DFT results

r²SCAN+U gives FeOF (iron(III) oxyfluoride) [P4_2/m] (600 K) a frequency below which heat is carried in 100 nm grains (50%) of 117 cm-1 and a frequency below which heat is carried in 100 nm grains (90%) of 275 cm-1. r²SCAN+U predicts that Fe3(PO4)2(OH)2 [P2_1/c] (600 K) has a frequency below which heat is carried in 100 nm grains (50%) of 79 cm-1 and a frequency below which heat is carried in 100 nm grains (90%) of 248 cm-1. r²SCAN+rVV10 predicts that AgAlP2S6 [C2] (at 300 K) has a frequency below which heat is carried in 100 nm grains (50%) of 50 cm-1 and a frequency below which heat is carried in 100 nm grains (90%) of 226 cm-1. r2SCAN gives MgSO4 [Pnma] (at 300 K) a frequency below which heat is carried in 100 nm grains (50%) of 86 cm-1 and a frequency below which heat is carried in 100 nm grains (90%) of 213 cm-1. r2SCAN gives LaYO2(CN2) [P3m1] (300 K) a frequency below which heat is carried in 100 nm grains (50%) of 92 cm-1 and a frequency below which heat is carried in 100 nm grains (90%) of 169 cm-1. r2SCAN gives Ba3Hf2O7 [I4/mmm] (300 K) a frequency below which heat is carried in 100 nm grains (50%) of 104 cm-1 and a frequency below which heat is carried in 100 nm grains (90%) of 314 cm-1. r2SCAN predicts that CsZn4As3 [P4/mmm] (300 K) has a frequency below which heat is carried in 100 nm grains (50%) of 48 cm-1 and a frequency below which heat is carried in 100 nm grains (90%) of 109 cm-1. r2SCAN predicts that Cu2CdSnSe2S2 [Fmm2] (300 K) has a frequency below which heat is carried in 100 nm grains (50%) of 37 cm-1 and a frequency below which heat is carried in 100 nm grains (90%) of 85 cm-1. r²SCAN+U gives NaCrGe2O6 [C2/c] (300 K) a frequency below which heat is carried in 100 nm grains (50%) of 85 cm-1 and a frequency below which heat is carried in 100 nm grains (90%) of 261 cm-1. r²SCAN+rVV10 gives PbVO3Cl [Pnma] (300 K) a frequency below which heat is carried in 100 nm grains (50%) of 235 cm-1 and a frequency below which heat is carried in 100 nm grains (90%) of 494 cm-1. r²SCAN+rVV10 predicts that Ba3Sb2S7 [C2/c] (300 K) has a frequency below which heat is carried in 100 nm grains (50%) of 30 cm-1 and a frequency below which heat is carried in 100 nm grains (90%) of 75 cm-1. r2SCAN gives Ca3Al2P4 [C2/c] (600 K) a frequency below which heat is carried in 100 nm grains (50%) of 71 cm-1 and a frequency below which heat is carried in 100 nm grains (90%) of 226 cm-1. r2SCAN predicts that Ba3Pt2O9 [R-3c] (600 K) has a frequency below which heat is carried in 100 nm grains (50%) of 53 cm-1 and a frequency below which heat is carried in 100 nm grains (90%) of 119 cm-1. r2SCAN gives MgHgO2 [C2/c] (at 600 K) a frequency below which heat is carried in 100 nm grains (50%) of 82 cm-1 and a frequency below which heat is carried in 100 nm grains (90%) of 230 cm-1. r2SCAN gives MnRh2Se4 [Fd-3m] (at 600 K) a frequency below which heat is carried in 100 nm grains (50%) of 59 cm-1 and a frequency below which heat is carried in 100 nm grains (90%) of 151 cm-1. r2SCAN predicts that BaYbSi4N7 [P6_3mc] (300 K) has a frequency below which heat is carried in 100 nm grains (50%) of 86 cm-1 and a frequency below which heat is carried in 100 nm grains (90%) of 362 cm-1. r²SCAN+U predicts that Na2Li3FeO4 [Pnnm] (300 K) has a frequency below which heat is carried in 100 nm grains (50%) of 73 cm-1 and a frequency below which heat is carried in 100 nm grains (90%) of 209 cm-1. r2SCAN predicts that BaSrGa4O8 [Imm2] (300 K) has a frequency below which heat is carried in 100 nm grains (50%) of 56 cm-1 and a frequency below which heat is carried in 100 nm grains (90%) of 252 cm-1. r²SCAN+rVV10 predicts that RbInTe2 [I4/mcm] (at 300 K) has a frequency below which heat is carried in 100 nm grains (50%) of 38 cm-1 and a frequency below which heat is carried in 100 nm grains (90%) of 89 cm-1. r2SCAN gives CuMg2(AsO4)2 [P-1] (300 K) a frequency below which heat is carried in 100 nm grains (50%) of 93 cm-1 and a frequency below which heat is carried in 100 nm grains (90%) of 242 cm-1. r2SCAN predicts that SrZrSi2O7 [P21/c] (at 300 K) has a frequency below which heat is carried in 100 nm grains (50%) of 64 cm-1 and a frequency below which heat is carried in 100 nm grains (90%) of 212 cm-1. r²SCAN+rVV10 gives LaBiS3 [P2_1/m] (300 K) a frequency below which heat is carried in 100 nm grains (50%) of 52 cm-1 and a frequency below which heat is carried in 100 nm grains (90%) of 150 cm-1. r2SCAN gives BeSiAsP [I2_12_12_1] (600 K) a frequency below which heat is carried in 100 nm grains (50%) of 111 cm-1 and a frequency below which heat is carried in 100 nm grains (90%) of 203 cm-1. r2SCAN predicts that ZnF3 [R-3c] (300 K) has a frequency below which heat is carried in 100 nm grains (50%) of 79 cm-1 and a frequency below which heat is carried in 100 nm grains (90%) of 325 cm-1.